DFT results

rev-vdW-DF2//r2SCAN+rVV10 run on OH-terminated a-Al2O3, 7.2 OH/nm², etch step *Al + *OH + HBr(g) → *Al-Br + H2O(g) (HBr turning OH into H2O), 1.11 nm² supercell (remark: not checked against measurements; one patch of a glass that a learned potential made; other bonds change too; the surface is metastable, as it has a lower form) finished: reaction energy (from the separated reactants to the separated products) = -0.14 eV, reaction energy (from the separated reactants to the adsorbed products, before desorption) = -0.62 eV
HSE06-D3(BJ)//r2SCAN+rVV10 run on otherwise H-terminated Si(001)-(2×1), reaction Ge2H6(g) → Ge2H5* + H* (dissociative adsorption) at the two atoms of one dimer (bare Si and bare Si), 2.36 nm² supercell (remark: not checked against measurements) finished: adsorption energy before reaction (negative if bound) = -0.67 eV, reaction energy (from the separated reactants to the product) = -2.84 eV
PBEsol on HSE06 geometries run on o-hafnium dioxide (Pca21), point defect V_{Hf}, charge -3, spin 1/2, about C1 symmetry, nucleus: O with 4 Hf at 2.16 to 2.27 Å and 1 O at 2.20 Å, 2.2 Å from the atom with the most spin (remark: this charge is never the stable one; the electron may be partly the host's own) finished: isotropic ¹⁷O hyperfine coupling a = -39.9 MHz, axial ¹⁷O hyperfine coupling b (A∥ = a + 2b) = -34.4 MHz, quadrupole coupling eQVzz/h of ¹⁷O = -3.04 MHz, net spin on the atom (in its Voronoi cell) = 0.213 electrons
harmonic transition-state theory on RPBE//rev-vdW-DF2 run on CH2CHCHCH(ads) → CHCHCHCH(ads) + H(ads) on the Mo(110) surface finished: log10 of the forward rate constant in s⁻¹ (200 °C) = 10.8, log10 of the forward rate constant in s⁻¹ (300 °C) = 11.3, log10 of the forward rate constant in s⁻¹ (400 °C) = 11.6, log10 of the backward rate constant in s⁻¹ (300 °C, per site at unit coverages) = 5.1
HISS + one-dimensional multiphonon theory with HSE06 coupling run on α-quartz SiO2 (P3221), Pt on Si's site, net spin 1 μB at charge +1 and 2 μB at charge 0 (remark: the spin is unsure; a lower electronic state was found; from an extrapolated curve; depends on where the coupling is taken; such values missed their lab check badly, and real capture can be far faster) finished: direct multiphonon capture cross-section at 300 K (hole capture at charge 0) = 3.6e-16 cm²
collision-limit rate theory on PW6B95-D3(BJ)//ωB97X-D3(BJ) run on protonolysis reaction AlF3 + HN(CH3)2 → Al(N(CH3)2)F2 + HF in the gas phase (remark: the same calculation in ωB97M-V missed its lab check on rates; no saddle was found, and the real rate may be far lower; the pair may be trapped as a complex) finished: log10 of an upper bound on the rate constant in cm³ molecule⁻¹ s⁻¹ (100 °C, high-pressure limit) = -21.1, log10 of an upper bound on the rate constant in cm³ molecule⁻¹ s⁻¹ (200 °C, high-pressure limit) = -18.7, log10 of an upper bound on the rate constant in cm³ molecule⁻¹ s⁻¹ (300 °C, high-pressure limit) = -17.2, log10 of an upper bound on the rate constant in cm³ molecule⁻¹ s⁻¹ (400 °C, high-pressure limit) = -16.1
TASK on r2SCAN geometries run on 1.85 at.% Te-substituted Ge (Fd-3m, impurity density 8.1×10²⁰ cm⁻³), periodic neutral impurities, r2SCAN lattice of the undoped host, spin-orbit coupling neglected, conduction band minimum taken at the L point (remark: not checked against measurements) finished: energy of the conduction valley at Γ relative to the band edge (undoped host) = -0.077 eV, change on doping in the energy of the conduction valley at Γ relative to the band edge = 0.158 eV, energy of the conduction valley at 0.81 of the way from Γ to X relative to the band edge (undoped host) = 0.439 eV, change on doping in the energy of the conduction valley at 0.81 of the way from Γ to X relative to the band edge = 0.020 eV
r2SCAN on HSE06 geometries run on wurtzite aluminium nitride, point defect V_{Al}, charge -1, spin 1, about Cs symmetry, nucleus: N with 3 Al at 1.79 to 1.82 Å, 3.37 Å from the atom with the most spin, mean of 2 alike (remark: the sign means little, as η is near 1) finished: quadrupole coupling eQVzz/h of ¹⁴N = -0.52 MHz
RPBE run on Σ51 (551)[1-10] symmetric tilt grain boundary in fluorite NiSi2 (remark: not checked against measurements) finished: work of separation = 1.33 J/m²
ωB97M-V//PBE0-D3(BJ) run on gas-phase reaction Co(acac)2 + H2O → Co(OH)(acac) + Hacac, acac: acetylacetonato (remark: not checked against measurements) finished: reaction enthalpy at 298 K = 121.3 kJ/mol, Gibbs energy of reaction at 298 K and 1 bar = 101 kJ/mol, Gibbs energy of reaction at 500 K and 1 bar = 87 kJ/mol, Gibbs energy of reaction at 700 K and 1 bar = 72 kJ/mol
transition-state theory on rev-vdW-DF2//r2SCAN+rVV10 run on clean TiN(100), reaction MoCl5 → MoCl4* + Cl* at a full inhibitor layer of 1,2,4-triazole (bound by triazole → C2H2N3* + ½ H2; 5.6 per nm²), lateral cell area 1.78 nm², under 10 Pa of gas (remark: not checked against measurements; its electronic state is in doubt; the product can fall back, so it assumes a further step that takes 1 s; with estimated vibrations) finished: log10 of the net rate per site in s⁻¹, ignoring competing reactions (250 °C) = -9.7, log10 of the net rate per site in s⁻¹, ignoring competing reactions (400 °C) = -9.0, log10 of the net rate per site in s⁻¹, ignoring competing reactions (550 °C) = -10.0
ωB97M-V//ωB97X-D3(BJ) run on gaseous CH2FO⁺, rearranged, cation of: fluoromethoxy radical finished: ground-state spin multiplicity = 1
a collision-limit estimate on r2SCAN-D4//PBE0-D3(BJ) run on gas-phase reaction HfCl3(NEtMe) → HfCl2(NEtMe) + Cl (remark: not checked against measurements) finished: log10 of an upper bound on the high-pressure rate constant in s⁻¹ (200 °C) = -39.8, log10 of an upper bound on the high-pressure rate constant in s⁻¹ (300 °C) = -29.9, log10 of an upper bound on the high-pressure rate constant in s⁻¹ (400 °C) = -23.0
LAK on r2SCAN geometries run on amorphous indium gallium zinc oxide with an atomic ratio of In:Ga:Zn = 1:1:2, Ga atom (bonded to 4 O; 3.84 Å from the defect) at an O vacancy (charge +2; the missing O was bonded to 2 In and 2 Zn; nearest metals Zn at 1.7 Å, In at 2.6 Å, Ga at 3.0 Å, Zn at 3.1 Å and Zn at 3.2 Å) (remark: such values missed their lab check; a learned potential made the glass; includes a lasting rearrangement of the glass) finished: quadrupole coupling C_Q of ⁷¹Ga = -23.5 MHz
ωB97M-V/SMD//B3LYP-D4 with 12 explicit outer waters run on [Co(CH2N5)2(H2O)4](aq), octahedral, quartet, ligand bound by 2 ring N; ligand, in any protonation state: 5-aminotetrazolate finished: total intrinsic atomic orbital charge on the outer waters = -0.08 e
LAK on r2SCAN geometries run on underdense amorphous InGaZnO4 of density 5.53 g/cm³, Ga atom (bonded to 4 O; 3.27 Å from the defect) at an O vacancy holding one H (charge -1; as H on metal; the missing O was bonded to 3 In and 1 Ga; nearest metals Ga at 1.9 Å, In at 2.6 Å, In at 2.7 Å, In at 3.1 Å and Ga at 3.2 Å) (remark: such values missed their lab check; a learned potential made the glass; metals trap two of the electrons, and in HSE06 such forms are almost never as stable as charge +1; includes a lasting rearrangement of the glass) finished: quadrupole coupling C_Q of ⁷¹Ga = -14.1 MHz
DD-r2SCAN run on wurtzite zinc(II) oxide (P63mc), point defect Fe_{Zn}, ground-state structure at each charge state q (remark: not checked against measurements) finished: lowest principal value of the elastic dipole (positive if it expands the crystal) (charge +1, Fermi level at the valence band top) = 1.3 eV, middle principal value of the elastic dipole (positive if it expands the crystal) (charge +1, Fermi level at the valence band top) = 2.6 eV, highest principal value of the elastic dipole (positive if it expands the crystal) (charge +1, Fermi level at the valence band top) = 2.6 eV
HSE06 on r2SCAN+rVV10 geometries run on 6.25 cat.% Gd + 3.12 cat.% Ce co-doped tetragonal HfO2 (P42/nmc) with compensating O vacancies on 1.56% of O sites, cell and ions relaxed to zero stress, single Hf29Gd2CeO63 SQS cell (remark: not checked against measurements; 4f levels left out) finished: highest filled level relative to the polar Pca21 phase's (aligned at the anions) = -0.10 eV, lowest empty level relative to the polar Pca21 phase's (aligned at the anions) = 0.27 eV
harmonic transition-state theory on optB88-vdW//rev-vdW-DF2 run on reaction Ru(tmm)(CO)3* → Ru(tmm)(CO)2* + CO* on Ru(0001) precovered with 10.1 O per nm², 1.59 nm² cell, tmm: trimethylenemethane (remark: the same calculation in rev-vdW-DF2 missed its lab check on clean surfaces' barriers; may be too fast, as any rise to the separated fragments isn't counted) finished: log10 of the forward rate constant in s⁻¹ (200 °C) = 9.9, log10 of the forward rate constant in s⁻¹ (300 °C) = 10.4, log10 of the forward rate constant in s⁻¹ (400 °C) = 10.8, log10 of the reaction probability per collision from the gas (300 °C, if the layer doesn't block it) = 0.0
r2SCAN run on monoclinic (P21/c) Hf0.5Zr0.5O2 with Te on 12.5% of the cation sites, stress-free, one quasi-random Hf14Zr14Te4O64 cell finished: mean static permittivity (at fixed strain) = 22.9, lowest principal static permittivity (at fixed strain) = 19.0, middle principal static permittivity (at fixed strain) = 23.5, highest principal static permittivity (at fixed strain) = 26.1
a mean-field microkinetic model on rev-vdW-DF2 (worse than guessing on published processes) run on NbCl5/SiH3CH3 thermal ALD of NbSi2 (NbCl5 dosed first) on Si-terminated NbSi2(10-12), doses: 10 Pa for 2 s then 100 Pa for 10 s, with 5 s purges (remark: this model missed its lab check; some by-products' volatility is assumed; saturation is unsure, as dense layers rebuild the surface; no growth of NbSi2, with solid C favoured; that may be false, as this functional puts deposition too far uphill; the amount may depend on the film's assumed reach; not yet steady) finished: net Nb growth per cycle (400 °C) = 0.038 atoms/nm², net Si growth per cycle (400 °C) = 0.077 atoms/nm²
scalar-relativistic CCSD(T) run on beryllium–barium neutral-atom pair in isolation, lowest unrestricted SCF solution located (remark: unlike r2SCAN's) finished: net number of unpaired spins (0.2 Å apart) = 2
r2SCAN run on N DB with two Si back bonds and one Ga back bond near the Si3N4/Al0.25Ga0.75N interfaces on the polar faces, 1.4 Å into the amorphous Si3N4 from interface 1, the metal face, (0001), of Al0.25Ga0.75N against Si3N4 (remark: one site in one model; shallow levels aren't counted) finished: stable charge across the gap of Al0.25Ga0.75N = -1 e
LAK on r2SCAN geometries run on amorphous In-Zn mixed oxide with a molar In-to-Zn ratio of 1:5, Zn atom (bonded to 5 O; 3.92 Å from the defect) at an O vacancy holding one H (charge -1; as H on metal; the missing O was bonded to 1 In and 3 Zn; nearest metals Zn at 1.8 Å, Zn at 2.2 Å, In at 2.3 Å, Zn at 2.5 Å and Zn at 3.1 Å) (remark: such values missed their lab check; a learned potential made the glass; it may ionize in a larger cell; metals trap two of the electrons, and in HSE06 such forms are almost never as stable as charge +1) finished: quadrupole coupling C_Q of ⁶⁷Zn = 31.8 MHz
PBEsol run on wurtzite AlN alloyed with Zn and Hf at 16.7% and 16.7% of the cation sites, respectively, (0001) layer biaxially strained by -2%, one Al32Zn8Hf8N48 quasirandom cell, no configurational averaging (remark: not checked against measurements) finished: longitudinal sound speed along c at open circuit = 7.62 km/s
ωB97X-D3(BJ) run on gaseous HfCl2(NEtMe), name: dichloro(ethylmethylamido)hafnium finished: Hirshfeld charge on the Hf atom = 0.53 e, Hirshfeld charge on each Cl atom = -0.23 e, Hirshfeld charge on the ethylmethylamido ligand = -0.08 e, Hirshfeld spin population on the Hf atom = 0.94, Hirshfeld spin population on each Cl atom = 0.02, Hirshfeld spin population on the ethylmethylamido ligand = 0.02
transition-state theory on r2SCAN+rVV10 run on amorphous porous organosilicate (SiCOH) with a 2:3 molar ratio of methyl groups to silicon (Si27C18O45H54 structural model), one NH3 molecule, at the bottleneck in one periodic cell, closest contact 2.25 Å between H of the gas and H of the glass, opening centred 1.75 Å from the nearest atom of the undisturbed structure (remark: not checked against measurements; the glass is a bond-switching model; one of the path's saddles is unconfirmed, so the barrier may be too low; uncertain by an order of magnitude or more; a real film may be far more permeable) finished: log10 of the permeability in mol/(m s Pa) (that cell's, dilute gas, 25 °C) = -11.8, log10 of the permeability in mol/(m s Pa) (that cell's, dilute gas, 200 °C) = -12.3, log10 of the permeability in mol/(m s Pa) (that cell's, dilute gas, 400 °C) = -12.5
harmonic transition-state theory on RPBE//rev-vdW-DF2 run on NH3_ads + I_ads → NH2_ads + HI_ads on Mo2N(001) (β phase, Mo/N-terminated) finished: log10 of the backward rate constant in s⁻¹ (300 °C, per site at unit coverages) = 11.8
HSE06//r2SCAN+rVV10 run on β-Si3N4(0001) with 6.0 F and 6.0 NH per nm², after adsorbing 5.3 HF per nm², removal of one surface atom as SiF4(g), 1.50 nm² cell (remark: not checked against measurements; a rebuilt layer, which a real surface needn't reach; an upper bound) finished: removal energy (at the easiest site found, with any ligands taken from the surface) = 3.05 eV
DD-PBE0 on HSE06 geometries run on sinoite (disilicon dinitride oxide), point defect Sb_{Si}, charge 0, spin 1/2, about C1 symmetry, nucleus: Si with 1 O at 1.60 Å and 3 N at 1.69 to 1.75 Å, 3.07 Å from the atom with the most spin finished: net spin on the atom (in its Voronoi cell) = 0.009 electrons
HSE06 run on zincblende gallium(III) antimonide (F-43m), point defect Cu_{Ga} (remark: a further charge may be stable; this method missed its lab check) finished: highest stable charge = 0.00 e, lowest stable charge = -2 e
r2SCAN ΔSCF on r2SCAN+rVV10 geometries run on bare (010)-oriented β-Ga2O3 surface, surface Ga atom (bonded to 6 O; 1.5 Å below the surface's top heavy atom; one of 4 alike) (remark: its lab check passed, but had no case like this; the surface is metastable, as it has a lower form) finished: core-level Ga 2p3/2 binding-energy shift (relative to the substrate's own line) = -0.01 eV, initial-state part of the Ga 2p3/2 shift (relative to the substrate's own line) = -0.11 eV, final-state (screening) part of the Ga 2p3/2 shift (relative to the substrate's own line) = 0.10 eV